At the GGA-PBEsol level, 27R-carborundum (-1.6% strain applied along the [1-100] axis) shows a hole effective mass (harmonic mean over directions) of 0.680 m_0, a total energy per atom referenced to zero strain of 3.939 meV per atom and a uniaxial stress σ (positive in tension) of -7.569 GPa. When unstrained SiC (4H, P63mc) is measured, the hole mass is 1 m_e (density-of-states).
At the optB88-vdW level, orthorhombic InB3N3As (space group Pmm2) (remark: doubtful) shows a hole effective mass (harmonic mean over directions) of 0.524 m_0.
According to GGA-PBEsol, tetragonal YTaO4 (yttrium orthotantalate) (space group P-4m2) has a hole effective mass (harmonic mean over directions) of 1.313 m_0.
At the r²SCAN level, K2SbNbO6 (space group Pm) (+1.5% shear strain between [100] and [010]) (remark: doubtful) shows a hole effective mass (harmonic mean over directions) of 1.266 m_0.